DFT results

compound & symmetry & case & theory & remark & result \\
\hline
TiPd3In & C2/c & (100) surface & DFT-r2SCAN & on (100), O next to Ti, H to Pd and Ti & r2SCAN activation energy for dissociation of adsorbed H$_{2}$O 0.32 eV; energy of dissociatively adsorbed H$_{2}$O with adjacent fragments, using the r²SCAN functional -1.91 eV; E$_{TS}$(H$_{2}$O dissociation, r²SCAN) -0.702 eV \\
WC-type CrC(11$\bar{2}$1) & P$\bar{6}$m2 & - & DFT-r2SCAN & on (11−21), O next to Cr, H to C and Cr & r2SCAN activation energy for dissociation of adsorbed H$_{2}$O 0.33 eV; E$_{TS}$(H$_{2}$O dissociation, r²SCAN) -0.562 eV \\
Mn$_{4}$Co$_{3}$(11$\bar{2}$0) & R$\bar{3}$ & - & DFT-r2SCAN & on (11−20), O next to Mn, H to Co and Mn & r2SCAN activation energy for dissociation of adsorbed H$_{2}$O 0.48 eV; E$_{TS}$(H$_{2}$O dissociation, r²SCAN) -0.357 eV \\
Ta$_{3}$In(211) & Pm$\bar{3}$n & - & DFT-r2SCAN & on (211), next to Ta & r2SCAN activation energy for dissociation of adsorbed H$_{2}$O 0.35 eV; E$_{TS}$(H$_{2}$O dissociation, r²SCAN) -0.807 eV; energy of dissociatively adsorbed H$_{2}$O with adjacent fragments, using the r²SCAN functional -2.72 eV \\
Ni$_{2}$PtGa(111) & P4/mmm & - & DFT-r2SCAN & on (111), O next to Ni, H to Pt & r2SCAN activation energy for dissociation of adsorbed H$_{2}$O 0.83 eV; dissociative adsorption barrier of gas-phase H$_{2}$O (r2SCAN) 0.44 eV; E$_{TS}$(H$_{2}$O dissociation, r²SCAN) 0.436 eV \\